{"formula": "A15 Ta3Sb", "case": "holes", "xc": "r2SCAN+SOC", "remark": "The undoped crystal's own electrons and holes change the coefficient by 10 μV/K or more up to 10²¹ per cm³ at 300 K, up to 10²¹ at 600 K and up to 10²¹ at 900 K, and the second set's often at heavier doping and lower temperature too. Those values hang on the overlap, and on giving electrons and holes the same relaxation time. HSE06 gives these bands no gap", "absolute Seebeck coefficient S(T = 300 K) at doping level N = 1e+18 cm⁻³ [uV/K]": 6, "absolute Seebeck coefficient S(T = 300 K) at doping level N = 1e+19 cm⁻³ [uV/K]": 6, "absolute Seebeck coefficient S(T = 300 K) at doping level N = 1e+20 cm⁻³ [uV/K]": 8, "absolute Seebeck coefficient S(T = 300 K) at doping level N = 1e+21 cm⁻³ [uV/K]": 25}
{"formula": "monoclinic In2S5", "sg": "Cc", "case": "holes", "xc": "r2SCAN+SOC", "absolute Seebeck coefficient S(T = 300 K) at doping level N = 1e+18 cm⁻³ [uV/K]": 658, "absolute Seebeck coefficient S(T = 300 K) at doping level N = 1e+19 cm⁻³ [uV/K]": 460, "absolute Seebeck coefficient S(T = 300 K) at doping level N = 1e+20 cm⁻³ [uV/K]": 265, "absolute Seebeck coefficient S(T = 300 K) at doping level N = 1e+21 cm⁻³ [uV/K]": 84}
{"formula": "monoclinic yttrium orthotantalate (YTaO4)", "sg": "P2_1/c", "case": "CB electrons", "xc": "r2SCAN+SOC", "absolute Seebeck coefficient S(T = 300 K) at doping level N = 1e+18 cm⁻³ [uV/K]": -698, "absolute Seebeck coefficient S(T = 300 K) at doping level N = 1e+19 cm⁻³ [uV/K]": -500, "absolute Seebeck coefficient S(T = 300 K) at doping level N = 1e+20 cm⁻³ [uV/K]": -303, "absolute Seebeck coefficient S(T = 300 K) at doping level N = 1e+21 cm⁻³ [uV/K]": -119}
{"formula": "Sr3Sc(BO3)3", "sg": "R-3", "case": "holes", "xc": "HSE06+SOC", "remark": "The holes are so heavy that they may hop rather than move in bands, which the calculation assumes", "absolute Seebeck coefficient S(T = 300 K) at doping level N = 1e+18 cm⁻³ [uV/K]": 772, "absolute Seebeck coefficient S(T = 300 K) at doping level N = 1e+19 cm⁻³ [uV/K]": 574, "absolute Seebeck coefficient S(T = 300 K) at doping level N = 1e+20 cm⁻³ [uV/K]": 375, "absolute Seebeck coefficient S(T = 300 K) at doping level N = 1e+21 cm⁻³ [uV/K]": 173}
{"formula": "monoclinic La2AuAs2O", "sg": "C2/m", "case": "CB electrons", "xc": "HSE06+SOC", "absolute Seebeck coefficient S(T = 300 K) at doping level N = 1e+18 cm⁻³ [uV/K]": -447, "absolute Seebeck coefficient S(T = 300 K) at doping level N = 1e+19 cm⁻³ [uV/K]": -260, "absolute Seebeck coefficient S(T = 300 K) at doping level N = 1e+20 cm⁻³ [uV/K]": -111, "absolute Seebeck coefficient S(T = 300 K) at doping level N = 1e+21 cm⁻³ [uV/K]": -32}
{"formula": "stannite Cu2BeSnS4", "case": "holes", "xc": "HSE06+SOC", "absolute Seebeck coefficient S(T = 300 K) at doping level N = 1e+18 cm⁻³ [uV/K]": 534, "absolute Seebeck coefficient S(T = 300 K) at doping level N = 1e+19 cm⁻³ [uV/K]": 337, "absolute Seebeck coefficient S(T = 300 K) at doping level N = 1e+20 cm⁻³ [uV/K]": 155, "absolute Seebeck coefficient S(T = 300 K) at doping level N = 1e+21 cm⁻³ [uV/K]": 55}
{"formula": "tetragonal Ca4In2N", "sg": "I4_1/amd", "case": "CB electrons", "xc": "HSE06+SOC", "absolute Seebeck coefficient S(T = 300 K) at doping level N = 1e+18 cm⁻³ [uV/K]": 6, "absolute Seebeck coefficient S(T = 300 K) at doping level N = 1e+19 cm⁻³ [uV/K]": 6, "absolute Seebeck coefficient S(T = 300 K) at doping level N = 1e+20 cm⁻³ [uV/K]": 6, "absolute Seebeck coefficient S(T = 300 K) at doping level N = 1e+21 cm⁻³ [uV/K]": 9}
{"formula": "orthorhombic Sr5P4", "sg": "Cmce", "case": "CB electrons", "xc": "HSE06+SOC", "absolute Seebeck coefficient S(T = 300 K) at doping level N = 1e+18 cm⁻³ [uV/K]": -696, "absolute Seebeck coefficient S(T = 300 K) at doping level N = 1e+19 cm⁻³ [uV/K]": -498, "absolute Seebeck coefficient S(T = 300 K) at doping level N = 1e+20 cm⁻³ [uV/K]": -303, "absolute Seebeck coefficient S(T = 300 K) at doping level N = 1e+21 cm⁻³ [uV/K]": -122}